Calculated properties

[r2SCAN+rVV10//rev-vdW-DF2] the reaction Zr(CH3NCH2)(N(CH3)2)* → Zr(N(CH3)2)* + CH3NCH2* on Al-terminated D023-ZrAl3(110) (remark: the same calculation in rev-vdW-DF2 missed its lab check): intrinsic activation energy of the surface step, from the adsorbed reactant = 1.62 eV
[r2SCAN (VASP)] cubic gold (Au) [Fm-3m], interstitial F at the intrinsic stacking fault on (111) (remark: not checked against measurements): segregation energy for the most stable site in the planar fault, with negative values meaning binding = -0.020 eV
[GGA-PBEsol] tetragonal titanium aluminide (TiAl) [P4/mmm], L1₀, (111)[1-10] shear, other stresses relaxed (remark: the same calculation in r2SCAN missed its lab check): theoretical shear strength at the first true-stress peak = 7.60 GPa
[HSE06 on r2SCAN geometries] Ga₂O₃ in the amorphous state, O atom (bonded to 3 Ga; 2.96 Å from the defect) at interstitial H (charge -1; as a hydroxyl; nearest metals Ga at 2.5 Å, Ga at 2.6 Å, Ga at 2.9 Å, Ga at 3.2 Å and Ga at 3.2 Å) (remark: such values missed their lab check; a learned potential made the glass; it may ionize in a larger cell; metals trap two of the electrons): ¹⁷O C_Q = 5.92 MHz
[RPBE] Ni_Rh at the Σ5 (310)[001] STGB of CsCl-type RhAl, 0.84 nm² per solute atom (remark: not checked against measurements): energy of the solute at its most stable segregation site minus that on a substitutional site in bulk RhAl = -0.56 eV
[RPBE on rescaled r2SCAN geometries] hexagonal tungsten carbide (WC) [P-6m2], free-standing 0.43 nm diameter [0001] nanowire, wire stoichiometry W₂C₂, 4 atoms in the 1D unit cell (remark: partly reconstructed from the ideal cut; a lower magnetic state may have been missed; another spin state competes): Fermi-level DOS per atom = 0.690 states/(eV atom)
[r2SCAN+rVV10] hydroxylated (0001) slab of wurtzite ZnO (bridging OH: 5.6 nm⁻²), surface O atom (bonded to Zn, and to C of the adsorbate; accepting an H bond from O; 0.6 Å above the adsorbate-free surface's top heavy atom) beside intact adsorbed CO, 0.92 nm⁻² coverage (remark: the slab has an unscreened polarization field; a bond of the surface opens): O-Zn bond distance = 2.11 Å, oxygen–carbon bond distance to the adsorbate = 1.30 Å, H-to-acceptor distance in the hydrogen bond received from oxygen = 1.53 Å
[r²SCAN] zincblende gallium arsenide [F-43m], O dopant on an As site neighboring an As-on-Ga antisite defect (OAs–AsGa), charge state -1 (remark: such values missed their lab check, which had only other elements; one k-point can split like atoms by about 0.3 eV): ΔE_B(Ga 2p) w.r.t. perfect bulk (initial-state approx., 1 atom, 2.2 Å from defect center) = 0.03 eV, initial-state Ga 2p core-level shift (CLS) in binding energy vs. pristine bulk, mean over 2 atoms 2.6 Å from the defect centre = -0.29 eV, initial-state Ga 2p core-level shift (CLS) in binding energy vs. pristine bulk, mean over 2 atoms 4.4 Å from the defect centre = -0.37 eV, initial-state Ga 2p core-level shift (CLS) in binding energy vs. pristine bulk, mean over 2 atoms 4.5 Å from the defect centre = -0.35 eV, ΔE_B(Ga 2p) w.r.t. perfect bulk (initial-state approx., 1 atom, 5.7 Å from defect center) = -0.43 eV
[HSE] theta-alumina, Al vacancy neighboring a Mg dopant on an Al site (VAl–MgAl), charge -1, spin 3/2, on the Al site with 4 O at a mean 1.77 Å and the Al site with 6 O at a mean 1.93 Å, about Cs symmetry, nucleus: O with 2 Al at 1.90 Å, with the most spin (remark: the ground state is unsure): net p-electron spin within the atom's projector augmented-wave sphere = 0.714 electrons
[PBEsol on rescaled r2SCAN geometries] tetragonal titanium trialuminide (Al₃Ti) [I4/mmm], free-standing 1.83 nm thick (101) film, D0₂₂ phase, N = 21 layers, Al-terminated both sides, cut at 0.87 Å above the next Al layer, 300 K, j ∥ [1-1-1] (remark: not checked against measurements): ballistic Landauer conductance per unit width at μ − E_F = -0.2 eV = 11.7 G₀/nm, ballistic Landauer conductance per unit width at μ − E_F = -0.1 eV = 10.8 G₀/nm, ballistic Landauer conductance per unit width at μ − E_F = +0.1 eV = 8.28 G₀/nm, ballistic Landauer conductance per unit width at μ − E_F = +0.2 eV = 7.07 G₀/nm
[r²SCAN] LiNbO3-type lithium tantalate, Re dopant on a Ta site (ReTa) (remark: the spin is unsure): Re site-projected magnetic moment inside the PAW augmentation sphere, defect charge +1 = 0.75 μB, Re site-projected magnetic moment inside the PAW augmentation sphere, defect charge 0 = 1.55 μB, Re site-projected magnetic moment inside the PAW augmentation sphere, defect charge -1 = 2.36 μB, Re site-projected magnetic moment inside the PAW augmentation sphere, defect charge -2 = 1.82 μB
[DD-r2SCAN] monoclinic HfO2 [P21/c], In on Hf's site next to a vacancy of O, in its lowest form at each charge (remark: not checked against measurements): trap level E_t − E_v (-/+) = 4.02 eV, pressure derivative of the (+1/-1) level position above the valence-band maximum = 0 meV/GPa, d[E_C − ε(+1/-1)]/dP = 8 meV/GPa
[r2SCAN on HSE06 geometries] bixbyite indium oxide, Sn dopant on an In site neighboring a C dopant on an O site (SnIn–CO), charge 0, spin 1/2, on the In site with 6 O at a mean 2.18 Å, about C1 symmetry, nucleus: Sn with 5 O at 2.09 to 2.16 Å and 1 C at 2.12 Å, part of the defect, 2.12 Å from the atom with the most spin: ∫(ρ↑ − ρ↓) dV over the atom's Voronoi cell = -0.002 electrons
[LC-ωPBE-D3(BJ)/SMD//B3LYP-D4] Al-N bond breaking by HF(aq) in AlN modeled as an Al(OH)F(H₂O)-NHAl(OH)₂(H₂O) cluster, 3 extra explicit H2O, [etchant] = 1 M, incoming ligand coordinates to the metal first (remark: this method missed its lab check; the metal has fewer neighbors than in many solids, so may react far more easily than its film; the metal may hold too few waters; ωB97M-V's barriers on metals are below measured ones; forms with a further bridge, which can be much lower, were left out): ΔG‡(25 °C, largest rise from reactants or any earlier minimum) = 61.1 kJ/mol, log10 of the pseudo-first-order Eyring rate constant per bond in s⁻¹ at 25 °C and 1 mol/L etchant = 2.1
[LDA on r2SCAN+rVV10 geometries] a shorted capacitor of tetragonal (P4mm) PbTiO3 (001) between Pt(001) electrodes, 17 cation planes thick, ending in PbO, fcc Pt strained to fit the film, abrupt single-domain model, with Ba in place of all the outermost cations at its top interface, at the bottom electrode (remark: the same calculation in r2SCAN+rVV10 missed its lab check; carriers spilled into the film in r2SCAN+rVV10, so barriers and fields reflect a pinned band edge, not the interface; includes any change in the interface's bonding): electron barrier with polarization pointing away from the electrode minus that with it pointing toward the electrode = 0.25 eV
[r²SCAN] substitutional W on Si sites at the (101) twin boundary of MnP-type NiSi, Si substitutional site, 1.8 Å off the boundary plane, 1 solute/1.01 nm² (remark: not checked against measurements): segregation energy relative to a substitutional site in bulk NiSi (negative = favorable segregation) = -0.85 eV